Relaxed structures from a DFT study of these cases:
- an O vacancy with added SH near the interface of amorphous SiO2 on amorphous InGaZnO4
- an O vacancy near the interface of amorphous SiO2 on amorphous InGaZnO4

They can include metastable forms and reference structures, such as a clean host or a free molecule. Learned potentials proposed many of the starting structures, and made any amorphous part.

A periodic cell (Ga20HIn20O149SSi35Zn20, charge +4, net moment 1 μB), relaxed in HSE06:
246
Lattice="11 0 0 0 11 0 0 0 26.3236" pbc="T T T"
Si 9.339 10.055 0.104
O 4.738 10.257 0.094
O 7.647 9.931 0.217
O 6.758 1.865 0.425
Zn 8.911 2.109 0.441
O 9.812 0.504 0.485
O 1.582 7.445 0.487
O 4.683 3.7 0.58
Zn 0.444 5.784 0.553
Ga 6.288 0.125 0.703
O 2.162 2.45 0.725
O 2.09 10.359 0.81
In 5.395 5.763 0.86
O 9.531 6.016 0.969
O 6.581 7.467 1.119
O 10.028 9.002 1.163
In 8.567 7.589 1.743
Ga 0.957 8.71 1.815
Zn 3.042 3.819 1.931
O 9.164 3.18 2.059
In 1.886 0.952 2.162
O 1.109 4.697 2.17
O 6.046 10.803 2.488
Zn 4.622 9.381 2.612
O 4.35 5.381 2.662
Ga 10.765 3.558 2.809
O 2.792 8.432 2.792
O 0.111 7.447 3.043
O 0.748 10.198 3.149
Zn 7.903 2.362 3.167
O 6.076 2.804 3.266
O 3.49 10.938 3.337
O 0.527 1.988 3.386
O 3.195 2.548 3.473
O 8.19 8.517 3.578
Zn 3.739 6.972 3.703
Ga 5.558 4.477 3.775
Zn 0.912 5.867 3.825
Zn 7.439 10.273 3.775
O 7.019 5.587 3.885
In 5.02 1.195 4
Ga 2.28 9.76 4.086
O 8.56 0.84 4.167
O 5.179 8.246 4.242
O 10.411 4.448 4.468
In 10.623 0.559 4.623
In 10.014 8.128 4.629
Zn 6.896 7.399 4.711
O 2.492 6.119 4.964
Ga 2.512 2.146 5.135
In 8.454 4.869 5.208
O 6.246 10.922 5.28
O 1.655 0.548 5.467
O 4.804 4.545 5.469
O 8.705 6.878 5.743
O 2.694 9.039 5.688
O 10.309 9.808 5.693
O 7.31 3.203 5.783
O 4.19 1.783 5.925
Zn 5.077 9.373 5.908
O 0.309 7.065 6.021
Zn 10.805 3.507 6.248
In 7.836 1.175 6.263
O 1.832 3.502 6.311
Ga 3.171 4.907 6.258
O 9.99 1.735 6.362
Ga 2.027 7.51 6.462
Ga 5.694 3.536 6.771
O 6.261 8.011 6.889
O 9.438 4.712 7.202
Ga 10.088 6.5 7.257
In 2.002 10.468 7.25
O 3.268 6.411 7.416
Zn 9.966 9.861 7.547
O 4.264 10.144 7.587
Ga 4.477 0.98 7.651
O 6.112 1.837 7.654
O 8.095 10.514 7.676
O 3.929 3.849 7.856
O 6.428 4.955 7.875
Zn 5.263 6.65 7.871
Ga 7.509 8.807 7.922
O 1.72 8.567 8.143
O 2.72 1.226 8.319
O 9.214 7.855 8.259
Zn 10.275 1.607 8.368
Ga 2.282 3.013 8.356
O 0.282 10.892 8.446
Ga 7.984 4.145 8.553
O 0.482 6.083 8.634
O 8.464 2.35 8.659
O 0.464 3.19 8.803
Ga 6.81 1.543 9.42
In 2.307 6.969 9.376
O 4.569 7.656 9.512
Ga 10.789 4.717 9.622
O 5.033 0.671 9.722
Zn 4.737 4.102 9.711
In 4.541 9.672 9.74
O 8.937 5.267 9.75
O 7.314 8.564 9.794
Ga 8.614 7.114 9.931
Zn 0.826 9.706 10.042
O 6.483 3.328 10.063
O 3.008 3.134 10.2
O 3.575 5.638 10.583
O 2.71 10.207 10.748
In 2.955 1.219 10.835
O 7.542 0.782 10.949
O 10.254 10.579 10.864
O 1.448 8.035 11.064
O 6.515 6.091 11.184
In 8.344 9.866 11.162
O 0.508 5.027 11.306
Ga 4.771 6.892 11.299
O 9.359 7.67 11.465
Zn 2.388 4.353 11.555
O 9.527 2.689 11.684
Ga 10.413 1.079 11.911
In 7.503 2.799 11.86
O 1.138 1.727 11.999
O 4.702 8.656 11.99
S 7.375 5.519 12.381
In 0.229 6.958 12.381
Zn 10.694 3.889 12.711
In 2.643 9.079 12.757
O 3.559 1.121 12.857
O 5.802 2.693 12.959
O 7.576 9.329 13.037
O 4.47 6.132 13.161
O 9.745 0.095 13.446
O 2.418 4.409 13.447
Zn 8.576 7.725 13.438
O 5.943 0.099 13.508
O 2.089 7.078 13.532
Ga 5.712 9.191 13.535
Si 4.984 1.416 13.567
O 10.151 5.572 13.645
O 10.435 8.453 13.726
H 5.14 6.569 13.759
O 1.255 10.381 13.761
In 1.768 1.627 14.023
Si 3.014 5.803 13.983
Zn 7.83 0.184 14.074
O 10.782 2.648 14.205
Si 10.729 9.963 14.175
O 6.216 7.587 14.435
O 8.055 2.161 14.51
O 4.013 9.366 14.475
O 4.705 1.894 15.062
O 6.462 5.11 15.136
Si 9.506 2.613 15.191
Si 9.746 5.567 15.22
In 6.252 3.168 15.291
O 8.54 6.708 15.285
O 3.451 5.757 15.534
Si 6.885 6.591 15.526
O 9.136 4.129 15.652
O 10.336 10.121 15.742
O 1.966 1.919 15.963
Si 4.067 9.688 16.088
O -0.001 5.857 16.154
O 5.452 10.511 16.3
O 9.813 1.628 16.418
O 7.909 10.906 16.457
O 2.784 10.504 16.58
Si 9.528 0.073 16.764
O 4.493 3.808 16.999
Si 3.536 5.152 17.04
O 6.563 7.038 17.023
O 4.258 8.366 16.963
Si 2.403 0.978 17.174
Si 6.504 0.221 17.264
O 6.243 1.874 17.29
O 2.034 4.86 17.544
Si 0.553 5.533 17.646
Si 5.229 7.443 17.864
O 3.707 1.5 18.017
Si 4.879 2.571 17.999
O 4.326 6.116 18.066
O 1.23 0.867 18.259
O 0.639 6.988 18.323
O 9.882 10.743 18.278
O 10.546 4.552 18.44
O 6.468 10.692 18.768
Si 10.897 0.704 19.138
O 5.808 8.167 19.186
O 10.064 2.078 19.302
O 5.359 3.12 19.416
O 2.648 8.126 19.619
Si 10.331 3.6 19.743
Si 1.211 7.393 19.768
Si 5.897 9.644 19.887
O 4.373 9.977 20.305
O 3.144 3.997 20.423
O 0.265 0.052 20.545
O 0.219 8.416 20.517
O 0.674 3.545 20.612
O 1.411 6.044 20.616
Si 4.717 3.868 20.703
O 9.115 4.149 20.674
O 5.276 5.377 20.863
Si 3.369 8.852 20.881
Si 1.797 4.563 21.093
O 6.763 9.748 21.226
Si 0.649 9.729 21.378
O 4.11 7.69 21.744
O 2.228 9.617 21.722
O 4.999 3.006 22.026
Si 5.031 6.409 22.087
Si 8.847 3.969 22.262
O 7.572 3.029 22.517
O 6.495 6.939 22.458
O 1.937 4.622 22.69
O 6.12 0.819 22.813
O 8.923 8.02 22.846
O 10.885 9.773 22.774
Si 6.8 10.356 22.752
O 10.208 3.43 22.944
Si 6.153 2.409 22.981
O 8.563 5.393 23.041
O 8.379 10.587 23.062
Si 7.882 6.867 23.231
O 4.364 5.546 23.312
Si 9.463 9.451 23.409
O 6.124 9.39 23.834
Si 2.929 5.013 23.884
O 5.816 2.825 24.517
Si 10.598 3.429 24.516
O 2.348 6.303 24.689
O 0.748 2.334 24.808
O 2.989 3.666 24.809
O 7.607 6.911 24.842
O 9.687 9.405 24.999
O 2.982 0.876 25.141
O 2.845 9.049 25.054
O 9.139 3.151 25.219
O 10.904 4.9 25.163
Si 2.252 2.332 25.419
In 8.722 5.229 25.594
In 6.177 8.418 25.582
Si 2.761 7.529 25.656
Si 3.146 10.425 25.886
Si 5.982 3.173 26.08
O 4.316 7.225 26.116
O 6.895 4.521 26.303

A periodic cell (Ga20HIn20O149SSi35Zn20, charge +3), relaxed in HSE06:
246
Lattice="11 0 0 0 11 0 0 0 26.3236" pbc="T T T"
O 6.89 4.54 0.017
Si 9.332 10.057 0.102
O 4.752 10.281 0.052
O 7.64 9.95 0.203
O 6.743 1.882 0.438
O 9.805 0.513 0.454
Zn 8.884 2.109 0.463
Zn 0.441 5.804 0.544
O 1.569 7.472 0.505
O 4.67 3.733 0.596
Ga 6.28 0.137 0.702
O 2.168 2.47 0.722
O 2.126 10.395 0.804
In 5.39 5.791 0.896
O 9.535 6.02 0.991
O 6.619 7.463 1.116
O 10.011 9.015 1.177
In 8.59 7.588 1.807
Zn 3.023 3.843 1.938
Ga 0.939 8.719 1.863
O 9.121 3.175 2.079
In 1.897 0.972 2.16
O 1.078 4.71 2.164
O 6.022 10.805 2.479
Zn 4.57 9.399 2.646
O 4.304 5.414 2.672
Ga 10.725 3.578 2.804
O 2.707 8.462 2.839
O 0.031 7.461 3.073
O 0.741 10.258 3.102
Zn 7.865 2.386 3.224
O 6.033 2.839 3.232
O 0.513 2.019 3.368
O 3.48 10.943 3.359
O 3.176 2.55 3.464
O 8.16 8.517 3.631
Zn 3.661 6.998 3.736
Ga 5.52 4.505 3.779
Zn 0.852 5.87 3.812
Zn 7.395 10.27 3.791
O 6.983 5.614 3.901
In 5.01 1.216 3.989
Ga 2.219 9.829 4.149
O 8.536 0.83 4.169
O 5.127 8.254 4.22
O 10.358 4.464 4.462
In 10.611 0.58 4.565
In 9.961 8.093 4.709
Zn 6.83 7.411 4.781
O 2.393 6.14 4.974
Ga 2.523 2.157 5.144
In 8.4 4.885 5.239
O 6.192 10.937 5.262
O 1.699 0.533 5.436
O 4.742 4.586 5.457
O 10.542 9.791 5.613
O 7.256 3.177 5.715
O 2.658 9.01 5.709
O 8.633 6.89 5.811
O 4.223 1.86 5.934
Zn 5.027 9.376 5.905
Zn 10.779 3.497 6.229
O 0.192 7.057 6.153
In 7.806 1.183 6.281
O 1.799 3.5 6.283
Ga 3.102 4.922 6.252
O 10 1.695 6.352
Ga 1.923 7.515 6.511
Ga 5.615 3.492 6.721
O 6.175 7.975 6.834
O 9.388 4.662 7.188
In 2.035 10.451 7.268
O 3.177 6.397 7.427
Ga 9.957 6.478 7.392
Zn 10.008 10.121 7.374
O 8.148 10.348 7.389
O 4.275 10.147 7.596
Ga 4.478 0.975 7.677
O 6.109 1.821 7.657
O 3.895 3.863 7.848
O 6.418 4.912 7.789
Zn 5.212 6.607 7.843
Ga 7.419 8.754 7.926
O 1.666 8.574 8.18
O 2.715 1.227 8.269
Zn 10.286 1.635 8.41
Ga 2.287 2.998 8.377
O 0.312 10.933 8.436
Ga 7.945 4.051 8.497
O 8.748 7.501 8.47
O 8.424 2.24 8.573
O 0.394 6.108 8.716
O 0.478 3.187 8.795
In 2.305 6.987 9.414
Ga 6.75 1.55 9.478
O 4.522 7.606 9.483
O 4.991 0.745 9.732
Zn 4.707 4.091 9.7
Ga 10.808 4.67 9.672
O 6.888 9.173 9.659
O 8.955 4.973 9.804
In 4.76 9.65 9.773
O 6.485 3.376 9.999
Zn 0.861 9.706 10.048
Ga 8.426 6.729 10.144
O 3.002 3.102 10.202
O 3.603 5.6 10.615
O 2.811 10.16 10.743
O 10.289 10.63 10.82
In 3.012 1.176 10.879
O 7.566 0.892 10.997
O 6.698 6.274 10.983
In 8.357 9.906 10.979
O 1.421 8.026 11.08
O 0.528 5.041 11.345
Ga 4.858 6.845 11.254
O 9.286 7.752 11.334
Zn 2.379 4.338 11.55
O 9.606 2.673 11.662
In 7.589 2.993 11.781
Ga 10.511 1.069 11.951
O 1.218 1.739 12.032
O 4.737 8.563 12.01
S 7.398 5.564 12.395
In 0.152 6.994 12.385
Zn 10.601 3.939 12.715
In 2.682 8.993 12.741
O 7.55 9.438 12.832
O 3.627 1.324 12.883
O 5.954 2.748 12.975
O 4.503 5.973 13.172
O 9.818 0.101 13.443
Zn 8.411 7.758 13.36
O 5.916 0.139 13.527
O 2.455 4.266 13.487
O 2.126 6.938 13.456
Ga 5.754 9.207 13.518
Si 5.068 1.521 13.586
Zn 7.858 0.264 13.746
O 10.182 5.572 13.703
H 5.296 5.71 13.69
O 10.275 8.401 13.707
O 1.254 10.156 13.683
In 1.948 2.119 14.015
Si 3.044 5.712 13.993
Si 10.736 9.892 14.145
O 10.837 2.711 14.217
O 8.133 2.124 14.506
O 6.57 7.797 14.49
O 4.075 9.334 14.469
O 4.807 2.052 15.071
Si 9.571 2.57 15.202
O 6.355 5.235 15.153
In 6.433 3.248 15.274
Si 9.774 5.523 15.275
O 8.603 6.628 15.479
O 3.408 5.696 15.557
Si 6.959 6.666 15.581
O 9.127 4.074 15.677
O 10.348 10.054 15.717
O 2.037 2.041 15.985
Si 4.106 9.739 16.062
O 0.075 5.739 16.169
O 5.478 10.574 16.299
O 9.902 1.57 16.404
O 2.817 10.579 16.5
O 7.958 10.883 16.58
Si 9.577 0.015 16.755
O 4.257 8.439 16.984
Si 2.468 1.037 17.142
O 4.55 3.853 17.066
Si 3.557 5.154 17.084
O 6.552 7.094 17.064
Si 6.541 0.248 17.283
O 6.321 1.912 17.306
O 2.075 4.837 17.635
Si 0.588 5.493 17.682
Si 5.213 7.5 17.879
O 3.786 1.504 17.996
Si 4.949 2.586 18.003
O 4.304 6.179 18.077
O 1.313 0.918 18.25
O 0.635 6.969 18.327
O 10.012 10.695 18.258
O 10.567 4.527 18.479
O 6.41 10.742 18.798
Si 10.982 0.689 19.111
O 5.774 8.207 19.221
O 10.112 2.04 19.308
O 5.389 3.096 19.455
O 2.631 8.144 19.629
Si 10.348 3.56 19.765
Si 1.204 7.39 19.768
Si 5.863 9.688 19.909
O 3.149 3.98 20.445
O 4.342 9.998 20.363
O 0.357 0.04 20.522
O 0.206 8.4 20.533
O 1.423 6.037 20.608
O 0.676 3.536 20.661
Si 4.723 3.848 20.721
O 9.109 4.09 20.678
O 5.28 5.357 20.881
Si 3.357 8.842 20.905
Si 1.806 4.563 21.106
O 6.745 9.79 21.242
Si 0.651 9.716 21.383
O 4.104 7.669 21.743
O 2.213 9.562 21.781
O 4.987 2.999 22.057
Si 5.037 6.403 22.091
Si 8.838 3.952 22.267
O 6.501 6.946 22.442
O 7.562 3.018 22.542
O 1.947 4.659 22.702
O 8.922 8.023 22.843
O 10.852 9.807 22.758
Si 6.778 10.359 22.778
O 6.098 0.82 22.886
Si 6.14 2.413 23.017
O 10.194 3.422 22.965
O 8.561 5.393 23.011
O 8.354 10.588 23.1
Si 7.885 6.863 23.219
O 4.38 5.56 23.336
Si 9.45 9.455 23.416
O 6.106 9.362 23.834
Si 2.939 5.034 23.9
O 5.809 2.862 24.543
Si 10.587 3.446 24.534
O 2.362 6.316 24.722
O 0.744 2.358 24.821
O 2.992 3.681 24.811
O 7.607 6.902 24.829
O 9.69 9.389 25.004
O 2.983 0.899 25.119
O 2.84 9.064 25.055
O 10.892 4.926 25.159
O 9.135 3.173 25.253
Si 2.253 2.349 25.418
In 8.71 5.246 25.622
In 6.193 8.424 25.598
Si 2.759 7.555 25.683
Si 3.157 10.45 25.871
Si 5.972 3.198 26.108
O 4.311 7.261 26.163

A periodic cell (Ga20HIn20O149SSi35Zn20, charge +2, net moment 1 μB), relaxed in HSE06:
246
Lattice="11 0 0 0 11 0 0 0 26.3236" pbc="T T T"
O 6.863 4.551 0.015
Si 9.308 10.078 0.103
O 4.724 10.3 0.063
O 7.616 9.965 0.189
O 6.701 1.896 0.422
O 9.76 0.54 0.451
Zn 8.827 2.135 0.543
Zn 0.431 5.811 0.542
O 1.548 7.489 0.516
O 4.633 3.765 0.579
Ga 6.259 0.153 0.7
O 2.147 2.486 0.71
O 2.097 10.418 0.802
In 5.378 5.809 0.901
O 9.528 6.027 1.002
O 6.633 7.464 1.124
O 9.988 9.038 1.179
In 8.604 7.592 1.849
Zn 3.003 3.863 1.927
Ga 0.92 8.739 1.876
In 1.893 0.999 2.165
O 9.067 3.186 2.154
O 1.057 4.728 2.162
O 6.026 10.801 2.473
Zn 4.567 9.401 2.646
O 4.294 5.437 2.668
Ga 10.693 3.606 2.819
O 2.688 8.474 2.838
O 10.99 7.49 3.09
O 0.737 10.281 3.101
O 6 2.858 3.182
O 3.485 10.946 3.339
O 0.495 2.046 3.357
O 3.156 2.545 3.422
Zn 7.851 2.454 3.406
Zn 3.646 7.014 3.744
O 8.158 8.522 3.661
Ga 5.516 4.522 3.763
Zn 0.831 5.896 3.816
Zn 7.387 10.274 3.802
O 6.981 5.628 3.927
In 5.015 1.22 3.961
O 8.548 0.807 4.199
O 5.119 8.26 4.218
Ga 2.219 9.85 4.15
O 10.339 4.52 4.46
In 10.626 0.592 4.566
Zn 6.812 7.417 4.817
In 9.952 8.116 4.762
O 2.376 6.167 4.968
Ga 2.526 2.2 5.122
In 8.382 4.925 5.306
O 6.177 10.94 5.254
O 1.734 0.556 5.402
O 4.726 4.592 5.431
O 7.283 3.13 5.589
O 10.618 9.804 5.64
O 2.643 9.017 5.707
O 4.243 1.917 5.889
O 8.609 6.936 5.868
Zn 5.028 9.37 5.911
O 1.816 3.542 6.234
Zn 10.815 3.549 6.201
O 0.172 7.058 6.192
In 7.855 1.166 6.299
O 10.06 1.737 6.315
Ga 3.106 4.947 6.258
Ga 1.91 7.525 6.513
Ga 5.623 3.475 6.654
O 6.149 7.948 6.856
O 9.418 4.671 7.199
In 2.01 10.478 7.241
O 8.181 10.272 7.32
O 3.144 6.402 7.429
Zn 10.039 10.104 7.408
Ga 9.953 6.496 7.467
Ga 4.456 1.009 7.611
O 6.115 1.797 7.591
O 6.499 4.871 7.639
O 4.252 10.187 7.551
O 3.935 3.886 7.876
Ga 7.443 8.693 7.919
Zn 5.288 6.58 7.977
O 2.714 1.262 8.199
O 1.61 8.615 8.182
Zn 10.342 1.688 8.36
O 8.442 2.189 8.446
O 0.314 10.98 8.449
Ga 2.358 3.02 8.463
Ga 7.947 4.012 8.491
O 8.743 7.471 8.564
O 0.542 3.214 8.809
O 0.388 6.119 8.759
Ga 6.741 1.506 9.388
In 2.284 6.998 9.403
O 4.349 7.716 9.414
O 6.844 9.237 9.595
O 4.976 0.784 9.709
Ga 10.812 4.663 9.691
In 4.728 9.703 9.698
Zn 4.805 4.146 9.754
O 8.963 4.881 9.827
O 6.574 3.335 9.905
Zn 0.927 9.689 10.017
Ga 8.22 6.58 10.209
O 3.087 3.09 10.262
O 6.438 6.24 10.334
O 3.618 5.634 10.611
O 7.632 0.827 10.84
O 2.839 10.176 10.768
In 8.364 9.844 10.897
O 10.333 10.468 10.864
In 3.116 1.181 11.008
Ga 4.93 6.905 11.096
O 1.42 8.009 11.091
O 0.54 5.014 11.367
O 9.153 7.561 11.422
O 9.767 2.54 11.561
In 7.742 2.828 11.642
Zn 2.43 4.383 11.551
Ga 10.615 0.936 11.946
O 4.772 8.535 12.012
O 1.297 1.645 12.089
In 0.138 6.958 12.366
O 5.972 2.637 12.672
Zn 10.621 3.867 12.685
In 2.713 8.908 12.74
S 7.774 5.08 12.805
O 7.566 9.494 12.766
O 3.684 1.308 13.037
O 4.522 5.946 13.268
Zn 8.428 7.829 13.332
O 9.902 0.059 13.476
O 2.469 4.242 13.48
O 2.103 6.89 13.452
Ga 5.775 9.214 13.503
O 5.954 0.125 13.609
Si 5.185 1.554 13.602
O 10.159 5.523 13.722
O 10.288 8.352 13.717
O 1.306 10.051 13.725
Zn 7.914 0.207 13.783
H 5.238 5.896 13.935
Si 3.043 5.687 14.017
In 1.988 2.151 14.053
O 10.9 2.743 14.242
Si 10.784 9.829 14.175
O 8.236 2.086 14.335
O 6.72 7.813 14.419
O 4.118 9.244 14.494
In 6.703 3.597 14.747
O 5.169 2.289 15.019
Si 9.597 2.518 15.155
Si 9.752 5.467 15.306
O 6.18 5.421 15.416
O 3.306 5.674 15.595
O 8.617 6.574 15.604
O 9.072 4.007 15.657
Si 6.99 6.779 15.656
O 10.354 9.979 15.741
O 2.132 2.098 16.017
Si 4.096 9.729 16.069
O 0.077 5.639 16.172
O 5.457 10.575 16.297
O 9.905 1.509 16.351
O 2.799 10.601 16.427
O 7.949 10.838 16.555
Si 9.564 10.966 16.744
Si 2.498 1.038 17.148
O 4.453 3.79 17.112
Si 3.563 5.126 17.105
O 6.584 7.419 17.062
O 4.18 8.489 17.084
Si 6.536 0.216 17.298
O 6.34 1.829 17.431
O 2.083 4.897 17.73
Si 0.581 5.492 17.703
Si 5.203 7.546 17.904
O 3.811 1.436 18.023
Si 4.972 2.547 17.994
O 4.404 6.158 18.023
O 1.304 0.904 18.216
O 0.567 6.99 18.31
O 9.997 10.689 18.256
O 10.557 4.532 18.505
O 6.44 10.593 18.78
Si 10.979 0.688 19.088
O 10.115 2.04 19.289
O 5.706 8.133 19.326
O 5.356 3.091 19.465
O 2.588 8.126 19.633
Si 10.335 3.553 19.777
Si 1.146 7.398 19.753
Si 5.84 9.642 19.937
O 4.316 9.983 20.376
O 0.361 0.053 20.506
O 3.119 4.024 20.457
O 0.159 8.419 20.519
O 1.334 6.041 20.594
O 0.651 3.529 20.694
Si 4.693 3.851 20.713
O 9.085 4.066 20.683
O 5.273 5.352 20.899
Si 3.324 8.826 20.904
Si 1.768 4.586 21.11
O 6.712 9.784 21.275
Si 0.622 9.727 21.372
O 4.054 7.652 21.757
O 2.178 9.547 21.78
O 4.933 3 22.059
Si 5.013 6.402 22.097
Si 8.8 3.952 22.27
O 7.513 3.033 22.546
O 6.469 6.966 22.456
O 1.911 4.715 22.705
O 10.811 9.835 22.739
Si 6.74 10.369 22.801
O 6.06 0.83 22.899
O 8.895 8.039 22.85
Si 6.091 2.425 23.016
O 10.138 3.411 22.991
O 8.536 5.405 22.99
O 8.316 10.601 23.124
Si 7.861 6.871 23.218
O 4.362 5.563 23.351
Si 9.421 9.473 23.42
Si 2.915 5.047 23.904
O 6.068 9.376 23.86
O 5.765 2.884 24.539
Si 10.548 3.443 24.557
O 0.712 2.358 24.82
O 2.958 3.68 24.791
O 2.353 6.319 24.752
O 7.594 6.904 24.83
O 9.681 9.409 25.005
O 2.957 0.905 25.109
O 2.819 9.074 25.063
O 10.867 4.932 25.159
O 9.113 3.179 25.307
Si 2.224 2.354 25.41
In 8.689 5.258 25.642
In 6.193 8.432 25.616
Si 2.744 7.571 25.701
Si 3.134 10.463 25.875
Si 5.936 3.216 26.104
O 4.298 7.288 26.184

A periodic cell (Ga20HIn20O149SSi35Zn20, charge +2, net moment 1 μB), relaxed in HSE06:
246
Lattice="11 0 0 0 11 0 0 0 26.3236" pbc="T T T"
O 6.888 4.548 0.009
O 4.746 10.301 0.05
Si 9.326 10.075 0.089
O 7.635 9.97 0.187
O 9.79 0.539 0.412
O 6.732 1.895 0.423
Zn 8.864 2.134 0.524
O 1.577 7.482 0.51
O 4.66 3.757 0.579
Zn 0.458 5.807 0.56
Ga 6.274 0.154 0.702
O 2.167 2.487 0.72
O 2.11 10.418 0.807
In 5.409 5.804 0.91
O 9.555 6.034 1.002
O 6.67 7.454 1.109
O 10.016 9.043 1.162
Zn 3.015 3.871 1.946
In 8.638 7.598 1.855
Ga 0.937 8.742 1.87
O 9.1 3.207 2.122
In 1.885 0.999 2.173
O 1.078 4.736 2.177
O 6.027 10.814 2.471
O 4.316 5.43 2.667
Zn 4.583 9.417 2.666
Ga 10.718 3.609 2.829
O 2.711 8.48 2.829
O 10.995 7.5 3.075
O 0.73 10.27 3.121
O 6.018 2.859 3.205
Zn 7.867 2.456 3.336
O 3.482 10.961 3.34
O 0.49 2.035 3.358
O 3.156 2.559 3.438
O 8.173 8.565 3.634
Zn 3.671 7.015 3.729
Ga 5.542 4.528 3.777
Zn 0.826 5.917 3.85
Zn 7.4 10.311 3.8
O 7 5.639 3.893
In 5.005 1.237 3.986
Ga 2.227 9.851 4.138
O 8.549 0.853 4.192
O 5.133 8.265 4.229
O 10.363 4.527 4.463
In 10.622 0.618 4.632
In 9.97 8.175 4.745
Zn 6.845 7.438 4.794
O 2.416 6.163 4.949
Ga 2.509 2.214 5.132
O 6.179 10.954 5.245
In 8.418 4.947 5.277
O 1.706 0.575 5.414
O 4.753 4.599 5.445
O 7.285 3.204 5.65
O 2.624 9.043 5.702
O 10.495 9.855 5.72
O 8.615 6.949 5.797
O 4.206 1.902 5.903
Zn 5.049 9.393 5.914
O 0.214 7.039 6.102
In 7.867 1.226 6.292
O 10.051 1.847 6.303
O 1.824 3.566 6.256
Zn 10.821 3.635 6.269
Ga 3.129 4.963 6.258
Ga 1.932 7.532 6.485
Ga 5.633 3.519 6.701
O 6.204 8 6.868
O 9.406 4.789 7.234
In 1.955 10.495 7.243
O 3.176 6.436 7.407
Ga 9.987 6.63 7.439
O 4.23 10.185 7.54
O 8.104 10.531 7.5
Ga 4.443 1.01 7.624
O 6.088 1.845 7.587
Zn 9.969 9.826 7.578
O 6.448 4.912 7.746
O 3.922 3.906 7.88
Ga 7.477 8.827 7.9
Zn 5.293 6.647 7.972
O 2.692 1.262 8.241
O 9.175 8.099 8.248
O 1.605 8.612 8.165
Zn 10.306 1.642 8.309
Ga 2.332 3.041 8.431
O 8.44 2.268 8.478
Ga 7.947 4.073 8.499
O 0.262 10.954 8.453
O 0.406 6.139 8.722
O 0.505 3.228 8.77
Ga 6.783 1.484 9.335
In 2.274 7.001 9.383
O 4.351 7.684 9.442
Ga 10.789 4.699 9.632
O 6.817 9.105 9.614
O 4.983 0.754 9.67
Zn 4.807 4.173 9.749
In 4.732 9.677 9.668
O 8.947 4.938 9.824
O 6.544 3.283 9.983
Zn 0.884 9.659 9.984
O 3.064 3.094 10.241
O 6.304 6.088 10.503
O 3.49 5.636 10.611
O 2.816 10.142 10.734
O 7.573 0.719 10.822
In 3.054 1.157 10.88
Ga 8.042 6.102 10.947
In 8.333 9.709 10.882
O 10.292 10.362 10.909
O 1.391 7.999 11.099
Ga 4.811 6.853 11.167
O 0.466 4.971 11.352
Zn 2.357 4.339 11.536
O 9.094 7.473 11.517
O 9.654 2.435 11.615
In 7.627 2.663 11.706
Ga 10.565 0.863 11.937
O 1.238 1.615 12.037
O 4.726 8.512 12.029
In 0.141 6.919 12.363
Zn 10.556 3.788 12.648
In 2.682 8.927 12.707
O 7.566 9.45 12.814
O 3.644 1.267 12.913
O 5.989 2.647 12.937
S 7.901 4.923 12.903
O 4.498 5.89 13.202
O 2.108 6.87 13.448
O 9.885 0.025 13.518
O 2.436 4.205 13.477
Zn 8.489 7.871 13.471
Ga 5.763 9.147 13.492
O 5.928 0.077 13.569
Si 5.086 1.46 13.608
O 10.2 5.47 13.734
O 1.324 10.09 13.749
Zn 7.897 0.163 13.802
H 5.256 5.715 13.791
O 10.355 8.333 13.754
In 1.952 2.078 14.002
Si 3.03 5.648 13.991
O 10.847 2.673 14.224
Si 10.809 9.825 14.205
O 6.684 7.673 14.376
O 8.164 2.003 14.541
O 4.126 9.227 14.497
O 4.88 2.05 15.08
Si 9.6 2.475 15.215
In 6.52 3.247 15.166
O 6.261 5.223 15.324
Si 9.777 5.414 15.316
O 3.36 5.644 15.565
O 8.625 6.524 15.571
Si 6.985 6.628 15.597
O 9.126 3.967 15.725
O 10.384 9.949 15.777
O 2.071 2.04 15.979
Si 4.121 9.701 16.065
O 0.1 5.637 16.174
O 5.503 10.52 16.309
O 9.961 1.477 16.41
O 2.833 10.573 16.44
O 7.986 10.818 16.604
Si 9.606 10.936 16.785
O 6.563 7.249 17.006
Si 2.492 1.015 17.12
O 4.521 3.793 17.079
Si 3.578 5.114 17.084
O 4.204 8.449 17.062
Si 6.561 0.205 17.294
O 6.345 1.857 17.327
O 2.106 4.843 17.697
Si 0.607 5.458 17.698
Si 5.222 7.505 17.877
O 3.807 1.443 17.994
Si 4.966 2.536 17.991
O 4.387 6.137 18.038
O 1.329 0.875 18.221
O 0.605 6.952 18.311
O 10.031 10.644 18.298
O 10.591 4.493 18.501
O 6.426 10.686 18.806
Si 0.017 0.656 19.112
O 5.782 8.159 19.249
O 10.146 2.004 19.31
O 5.383 3.055 19.452
O 2.618 8.1 19.622
Si 10.372 3.521 19.782
Si 1.178 7.369 19.753
Si 5.863 9.649 19.919
O 3.158 4 20.448
O 4.335 9.953 20.354
O 0.421 0.028 20.525
O 0.195 8.393 20.519
O 1.372 6.012 20.591
O 0.694 3.499 20.689
Si 4.73 3.821 20.713
O 9.12 4.042 20.679
O 5.322 5.317 20.886
Si 3.355 8.792 20.895
Si 1.806 4.558 21.111
O 6.733 9.773 21.256
Si 0.664 9.693 21.384
O 4.103 7.616 21.723
O 2.219 9.5 21.789
O 4.973 2.965 22.049
Si 5.057 6.37 22.086
Si 8.836 3.937 22.269
O 6.507 6.944 22.436
O 7.55 3.015 22.541
O 1.951 4.69 22.702
O 10.855 9.802 22.749
O 8.927 8.022 22.828
Si 6.779 10.351 22.787
O 6.099 0.81 22.901
Si 6.131 2.405 23.021
O 10.18 3.406 22.985
O 8.57 5.393 22.971
O 8.36 10.586 23.083
Si 7.896 6.855 23.208
O 4.398 5.536 23.335
Si 9.45 9.452 23.408
O 6.12 9.349 23.843
Si 2.949 5.038 23.905
O 5.797 2.873 24.536
Si 10.579 3.448 24.556
O 2.392 6.324 24.73
O 0.739 2.36 24.824
O 2.987 3.678 24.799
O 7.625 6.892 24.816
O 9.681 9.39 24.994
O 2.975 0.905 25.116
O 2.841 9.073 25.066
O 10.897 4.934 25.161
O 9.135 3.184 25.289
Si 2.247 2.354 25.422
In 6.224 8.426 25.615
In 8.716 5.257 25.653
Si 2.773 7.566 25.698
Si 3.152 10.462 25.882
Si 5.962 3.212 26.104
O 4.327 7.28 26.177
